vdW-DF-C09 run on La4MgIn3 (R-3m, no. 166) (remark: doubtful: it includes the strain energy of another functional's geometry) finished: enthalpy of formation = -0.41 eV atom⁻¹
optB88-vdW run on NbSn2S4Se2 (C2/m, no. 12), 2D sheet, 3-layer finished: theoretical Eg = 0.00 eV
r²SCAN run on NbMo2RuN4 (P3m1, no. 156), V_Ru× center, 32-atom host supercell finished: mean density of states in a window of roughly ±0.4 eV centred on EF = 0.382 states/eV per atom
r2SCAN+rVV10 run on Hf2ZrTiN4 (R-3m, no. 166), (11-20) facet, 7.9-Å-thick slab finished: specific surface energy = 3.18 J/m2
HSE06 run on TiVO4 (Pmc21) finished: theoretical Eg = 2.30 eV
r²SCAN run on D022 NbAl3, Be_Al center (site 2 of 2), substituted fraction x = 1/27 finished: mean density of states in a window of roughly ±0.4 eV centred on EF = 0.201 states/eV per atom
HSE06 run on Ir3CuZn4 (I4/mmm, no. 139), (100) facet, 8.4-Å-thick slab (remark: doubtful: it includes the strain energy of another functional's geometry) finished: specific surface energy = 1.73 J/m2
PET-OMat-S (machine-learned potential) run on HfZrGe2 (R-3m), neutral Zr-on-Hf antisite, 28-atom cell, from the pure elements finished: formation energy E_f = -0.32 eV
r²SCAN run on kesterite Cu2ZnSnSe4 (I-4), I substituting for Se, 1 in 20 finished: unit cell dimension a = 5.739 Å, lattice constant c = 11.47 Å, ⟨dNN⟩ (dopant site, 4-fold coordination) = 2.804 Å, volumetric strain based on volume per atom = 2.237 %
r²SCAN run on CuAl2-type FeGe2, Co_Fe center, substituted fraction x = 1/8 finished: ΔE_sub = -0.02 eV
r²SCAN run on Mn4Al3 (I4/mmm) finished: enthalpy of formation = 0.01 eV atom⁻¹
LDA run on ordered In0.625Ga0.375Te (I4/mmm, no. 139), H_i× center, 32-atom host supercell finished: mean density of states in a window of roughly ±0.4 eV centred on EF = 0.392 states/eV per atom
HSE12s run on La2CuIn7 (P4mm, no. 99), V_In× center (site 2 of 5), 30-atom host supercell finished: mean density of states in a window of roughly ±0.4 eV centred on EF = 0.311 states/eV per atom
SevenNet-l3i5 (machine-learned potential) run on Nb6CP2 (C2/m, no. 12), (110) facet, 9.5-Å-thick slab finished: specific surface energy = 2.46 J/m2
HSE06 run on Ti2TaCo3 (P4/mmm, no. 123), Hf_Ti center, substituted fraction x = 1/8 (remark: doubtful: the cells may be in different spin or electronic states, so their differences needn't come from the stated change) finished: mean density of states in a window of roughly ±0.4 eV centred on EF = 0.369 states/eV per atom, DOS spin polarization near EF = 47.19 %, cell spin magnetic moment = 15.26 μ_B, maximum local spin moment = 1.715 μ_B
r²SCAN run on MgLaAu2Zn2 (P-3m1, no. 164) finished: unit cell dimension a = 4.488 Å, lattice constant c = 7.035 Å, D_calc = 9.309 g/cm^3, mean nearest-neighbour (NN) spacing = 2.765 Å, smallest interatomic separation = 2.595 Å